First-principles data

DFT (r2SCAN) gives HfZn2Al (P4/mmm) an electrons per atom (filled shells, Hf 5d) of 3.9, a band centre from the Fermi level (filled shells, Hf 5d) of -2.08 eV, an electrons per atom (filled shells, Zn 3d) of 9.9, a band centre from the Fermi level (filled shells, Zn 3d) of -7.37 eV, an electrons per atom (filled shells, Al 3p) of 2.7 and a band centre from the Fermi level (filled shells, Al 3p) of -3.28 eV.

DFT (r2SCAN) gives Ba2Sr3Al5Ge (P-6m2) an electrons per atom (filled shells, Ba 5p) of 5.9, a band centre from the Fermi level (filled shells, Ba 5p) of -14.36 eV, an electrons per atom (filled shells, Al 3p) of 2.6, a band centre from the Fermi level (filled shells, Al 3p) of -2.32 eV, an electrons per atom (filled shells, Ge 4s) of 1.8 and a band centre from the Fermi level (filled shells, Ge 4s) of -7.31 eV.

r2SCAN+U gives NiGaO3 (P-1) an electrons per atom (filled shells, O 2p) of 5.0 and a band centre from the valence band top (filled shells, O 2p) of -3.08 eV.

DFT (r2SCAN) gives NiRh4ZnGa2 (P4/mmm) an electrons per atom (filled shells, Ni 3d) of 8.6, a band centre from the Fermi level (filled shells, Ni 3d) of -2.49 eV, an electrons per atom (filled shells, Rh 4d) of 8.5, a band centre from the Fermi level (filled shells, Rh 4d) of -2.67 eV, an electrons per atom (filled shells, Zn 3d) of 10 and a band centre from the Fermi level (filled shells, Zn 3d) of -7.25 eV.